Formula & Case & Theory & Remark & Result \\
\hline
otherwise uncovered silicon (001) surface with 2×1 periodicity & reaction C(CH3)3* → H* + CH2C(CH3)2(g) (β-hydride elimination; the group's β H atom goes to a surface Si atom that is two bonds from its site) at the two atoms of one dimer (Si-C(CH3)3 and Si-H), 2.36 nm² supercell & r²SCAN+rVV10 & not checked against measurements; a state with two lone dangling bonds may have a lower, spin-polarized form & reaction energy (to the separated products) 1.72 eV; reaction energy (to the adsorbed products, before desorption) 0.76 eV; desorption energy of the gaseous product 0.96 eV \\
surface reaction (CH₃)₃CN_ads → CH₃C(CH₂)(CH₃)N_ads + H_ads on Mo(110) with 7.1 × 10¹⁴ cm⁻² of preadsorbed Cl & supercell area of 1.12 nm² & optB88-vdW//rev-vdW-DF2 & not checked against measurements; the layer rearranges into a higher form than its reference, and a lower one may exist & reaction energy (each species adsorbed separately) 0.62 eV \\
CH₄(ads) → CH₃(ads) + H(ads) on Al₃Sc(111) with mixed Al/Sc termination & - & r²SCAN+rVV10//rev-vdW-DF2 & not checked against measurements & reaction energy (each species adsorbed separately) -0.02 eV \\
elementary step CH₃CH(CH₃)CH₃* → CH₃CH(CH₂)CH₃* + H* on the Al-terminated (110) surface of γ-TiAl & - & rev-vdW-DF2 & not checked against measurements & reaction energy (each species adsorbed separately) 0.22 eV \\
amorphous Si₃₀B₈O₇₂ (borosilicate glass, 4 B : 15 Si) & reaction Si-O + H2O → Si-OH + H-O of one molecule with one Si-O bond, at a typical Si–O–Si linkage of 136°, breaking bond 1.62 Å, target Si bonded to 4 O, leaving O to 2 Si & r²SCAN on r²SCAN+rVV10 geometries & the same calculation in r2SCAN+rVV10 missed its lab check on reaction energies; the glass is a bond-switching model & reaction energy (from the free gas and the empty glass, negative if favourable) 0.46 eV \\
CH₃CH* → CH₃* + CH* on Si-terminated NbSi₂(101̄2) & - & r²SCAN+rVV10//rev-vdW-DF2 & not checked against measurements & reaction energy (each species adsorbed separately) -0.58 eV \\
4H-SiC(0001̄) that is otherwise covered with H & reaction SiCl2(g) → SiCl2* (addition to dangling bonds; one Si atom bonds to the bare site) at a bare C atom, H on an adjacent C, 0.98 nm² surface cell & RPBE//r²SCAN+rVV10 & not checked against measurements & reaction energy (from the separated reactants to the product) -1.48 eV \\
amorphous SiO₂ film surface with an areal OH density of 4.1/nm² & reaction O-[C4H12NSi]* + HfCp2Cl2 → O-Hf(C5H5)2Cl* + [C4H12NSi]Cl (HfCp2Cl2 = dichlorobis(cyclopentadienyl)hafnium) at a full inhibitor layer of bis(dimethylamino)dimethylsilane (bound by SiMe2(NMe2)2 + H* → SiC4H12N* + C2H7N; 2.1 per nm²), surface cell area 1.45 nm² & HSE06-D3(BJ)//r²SCAN+rVV10 & not checked against measurements; one patch of a glass that a learned potential made; the slab has a lower form & reaction energy (from the separated reactants to the adsorbed products) 0.98 eV; reaction energy (from the separated reactants to the separated products) 0.32 eV \\
formation of CH₃* and SiH* from SiHCH₃* on (021)-oriented C49-TiSi₂ with silicon termination (axis convention a < c < b) & - & rev-vdW-DF2 & not checked against measurements & reaction energy (each species adsorbed separately) -0.43 eV \\
the reaction SiFI2* → SiFI* + I* on Si-terminated CoSi2(111) & - & r²SCAN+rVV10//rev-vdW-DF2 & not checked against measurements & reaction energy (each species adsorbed separately) -0.50 eV \\
reaction of Ir(acac)3* with O* on Ir(211) to give Ir(CH₃C(O)CC(CH₃)O)(acac)2* and OH* & acac: acetylacetonate & RPBE//rev-vdW-DF2 & this method puts whole depositions too far uphill & reaction energy (each species adsorbed separately) -0.13 eV \\
dissociation of adsorbed CH₃ into adsorbed CH₂ and H on Ru(0001) & - & rev-vdW-DF2 & not checked against measurements & reaction energy (each species adsorbed separately) -0.19 eV \\